Calculated properties

PtTa<sub>3</sub>S<sub>8</sub>, freestanding sheet by PET-OMAD-S (machine-learned potential) (remark: doubtful: the cell and its end members may not have kept one structure) → mixing energy relative to isostructural TaS<sub>2</sub> and PtS<sub>2</sub> sheets 80.20 meV per atom